{"formula": "Sr6SiGeO2", "sg": "#51", "case": "Pmma ordering, 67% unlike pairs", "xc": "PBE+D3", "theoretical bandgap [eV]": 0.19}
{"formula": "copper aluminum selenide", "sg": "#166", "xc": "GGA-PBEsol", "theoretical bandgap [eV]": 0.92, "measured": "CuAlSe2 (I-42d): band gap = 2.67 eV (direct)"}
{"formula": "hexagonal gallium monosulfide", "xc": "GW (G0W0@PBE)", "theoretical bandgap [eV]": 2.36, "measured": "band gap = 2.5 eV"}
{"formula": "lautite (CuAsS)", "sg": "Pnma", "case": "+2.25% biaxial strain in the (001) plane, other dimensions held", "xc": "GGA-PBEsol", "theoretical bandgap [eV]": 0.00}